Within HSE06 on r2SCAN geometries, As on Si's site at the Si core of the basal 90° Shockley partial in SiC in P63mc (4H polytype, Burgers vector 1/3⟨1-100⟩, line along ⟨11-20⟩, glide plane (0001), core structure: glide set, with the single-period reconstruction, one defect per 12.3 Å of line) (remark: the same calculation in r2SCAN missed its lab check in Si) is found to have a binding energy to the dislocation (positive = attractive) at a Fermi level 0.76 eV above the VBM of 0.82 eV and a binding energy to the dislocation (positive = attractive) at a Fermi level 2.61 eV above the VBM of 2.18 eV.
Substitutional Mg on the Si site at a perfect 60° dislocation in Si in Fd-3m, No. 227 (Burgers vector 1/2⟨110⟩, line along ⟨110⟩, glide plane (111), core structure: glide set, with a 5/7 ring and its core atoms paired along the line, one defect per 15.4 Å of line) was studied in HSE06 on r2SCAN geometries (remark: the same calculation in r2SCAN missed its lab check), where its defect–dislocation binding energy at midgap EF, q = 0 at the core and q = -1 in the bulk, positive for attraction equals 1.88 eV, its segregation energy to the dislocation for charge state 0, sign chosen so that positive means attraction equals 2.01 eV and its segregation energy to the dislocation for charge state -1, sign chosen so that positive means attraction equals 1.65 eV.
Sb-site Te in the core of the 30° Sb-core Shockley partial in AlSb in F-43m, No. 216 (Burgers vector 1/6⟨112⟩, line along ⟨110⟩, glide plane (111), core structure: glide set, with its core atoms paired along the line, one defect per 17.5 Å of line) was studied in HSE06 on r2SCAN geometries (remark: the same calculation in r2SCAN missed its lab check in Si; the core shifts or is rebuilt, so it depends on the defects' spacing; includes the potential of a charged line, which depends on the cell), where its binding energy to the dislocation (positive = attractive) at a Fermi level 0.14 eV above the VBM equals -0.04 eV and its binding energy to the dislocation (positive = attractive) at a Fermi level 1.01 eV above the VBM equals 1.07 eV.
H interstitial at the As-core Lomer dislocation in GaAs in F-43m, No. 216 (Burgers vector 1/2⟨110⟩, line along ⟨110⟩, glide plane (001), core structure: 5/7 ring, one defect per 16.0 Å of line) was studied in HSE06 on r2SCAN geometries (remark: the same calculation in r2SCAN missed its lab check in Si; may be much too strong, as the cell's other dislocations add to the shear; includes the potential of a charged line, which depends on the cell; the crystal between the cell's cores is strongly sheared), where its binding energy to the dislocation (positive = attractive) at a Fermi level 0.28 eV above the VBM equals 0.39 eV and its binding energy to the dislocation (positive = attractive) at a Fermi level 0.69 eV above the VBM equals 0.96 eV.
As_Ga substitutional defect in the Ga core of a pure-edge Lomer dislocation in GaP in F-43m, No. 216 (Burgers vector 1/2⟨110⟩, line along ⟨110⟩, glide plane (001), core structure: 5/7 ring, one defect per 15.4 Å of line) was studied in r2SCAN meta-GGA (remark: this method missed its lab check in Si; includes the potential of a charged line, which depends on the cell; the crystal between the cell's cores is strongly sheared), where its binding energy to the dislocation (positive = attractive) at a Fermi level 0.34 eV above the VBM equals 2.45 eV and its binding energy to the dislocation (positive = attractive) at a Fermi level 1.14 eV above the VBM equals 1.66 eV.
Titanium replacing germanium at the Shockley partial of 30° character in Ge in Fd-3m, No. 227 (Burgers vector 1/6⟨112⟩, line along ⟨110⟩, glide plane (111), core structure: glide set, with its core atoms paired along the line, one defect per 16.1 Å of line) was studied in HSE06 on r2SCAN geometries (remark: the same calculation in r2SCAN missed its lab check in Si; an electronic state is unsure), where its defect–dislocation binding energy at midgap EF, q = 0 at the core and q = -1 in the bulk, positive for attraction equals 0.87 eV and its segregation energy to the dislocation for charge state 0, sign chosen so that positive means attraction equals 0.88 eV.
Within HSE06 on r2SCAN geometries, In-site C in the core of the 30° In-core Shockley partial in InP in F-43m, No. 216 (Burgers vector 1/6⟨112⟩, line along ⟨110⟩, glide plane (111), core structure: glide set, with its core atoms paired along the line, one defect per 16.7 Å of line) (remark: the same calculation in r2SCAN missed its lab check in Si; includes the potential of a charged line, which depends on the cell) is found to have a segregation energy to the dislocation for charge state +1, sign chosen so that positive means attraction of 1.69 eV.
Within r2SCAN meta-GGA, beryllium interstitial at the B-core 30-degree Shockley partial in BAs in F-43m, No. 216 (Burgers vector 1/6⟨112⟩, line along ⟨110⟩, glide plane (111), core structure: glide set, with its core atoms paired along the line, one defect per 13.5 Å of line) (remark: this method missed its lab check in Si) is found to have a binding energy to the dislocation (positive = attractive) at a Fermi level 0.11 eV above the VBM of 1.59 eV and a binding energy to the dislocation (positive = attractive) at a Fermi level 0.7 eV above the VBM of 2.77 eV.
O_Sb at the Ga core of the 30° Shockley partial dislocation in GaSb in F-43m, No. 216 (Burgers vector 1/6⟨112⟩, line along ⟨110⟩, glide plane (111), core structure: glide set, with its core atoms paired along the line, one defect per 17.3 Å of line) was studied in HSE06 on r2SCAN geometries (remark: the same calculation in r2SCAN missed its lab check in Si; includes the potential of a charged line, which depends on the cell; an electronic state is unsure), where its defect–dislocation binding energy at midgap EF, q = +1 at the core and q = -1 in the bulk, positive for attraction equals 1.08 eV, its segregation energy to the dislocation for charge state +1, sign chosen so that positive means attraction equals 1.09 eV and its segregation energy to the dislocation for charge state -1, sign chosen so that positive means attraction equals 0.69 eV.
Interstitial S at the 1/2⟨110⟩ edge dislocation in Ag in Fm-3m (Burgers vector 1/2⟨110⟩, line along ⟨112⟩, glide plane (111), one defect per 9.9 Å of line) was studied in r2SCAN on PBEsol geometries (remark: this method missed its lab check), where its segregation energy to the dislocation, sign chosen so that positive means attraction equals 1.13 eV.
In_Zn at the Se core of the 30° Shockley partial dislocation in ZnSe in F-43m, No. 216 (b = 1/6⟨112⟩, ξ ∥ ⟨110⟩, slip plane (111), lowest-energy core configuration found, one defect every 16.0 Å along the line) was studied in r2SCAN meta-GGA (remark: this method missed its lab check in Si; includes the potential of a charged line, which depends on the cell), where its segregation energy to the dislocation for charge state +1, sign chosen so that positive means attraction equals 0.86 eV.
Within HSE06 on r2SCAN geometries, Li on Zn's site at the S core of the 30° Shockley partial in ZnS in F-43m (Burgers vector 1/6⟨112⟩, line along ⟨110⟩, glide plane (111), core structure: glide set, unreconstructed, one defect per 15.2 Å of line) (remark: the same calculation in r2SCAN missed its lab check in Si; only the best place tried, as it's hardly bound or is repelled; the clean core has a lower form, which was corrected for; includes the potential of a charged line, which depends on the cell) is found to have a defect–dislocation binding energy at midgap EF, q = +1 at the core and q = -1 in the bulk, positive for attraction of 0.14 eV.